Computed values

Crystal & Symmetry & Functional & Result \\
\hline
PbSn intermetallic & Pmma, #51 & PBE & density of states within about 0.2 eV of the Fermi energy 0.203 states/eV per atom; average electron speed at the Fermi level 6.221 10⁵ m/s \\
Hf2Au3In3 intermetallic & Amm2, #38 & LAK & density of states within about 0.2 eV of the Fermi energy 0.432 states/eV per atom \\